Calculated properties

Within GFN1-xTB (tight binding), AlB7P6As2 [P3m1] is found to have a DOS near EF (about ±0.4 eV) of 0.128 states/eV per atom.
Within r²SCAN, BaVS2H [P4/mmm] is found to have a DOS near EF (about ±0.4 eV) of 0.434 states/eV per atom and a largest single-site spin moment (m_max) of 1.856 μ_B.